LuNi0.25Cr0.75O3 [Pnma], random alloy
functional: r2SCAN+U
mixing enthalpy: 2.0 meV per atom
interaction parameter Ω: 0.054 eV per shared site
net spin magnetization: 0.50 Bohr magnetons per atom
density ρ: 8.67 g/cm³
deviation from Vegard's law, (V − V_Vegard)/V_Vegard: 0.4 %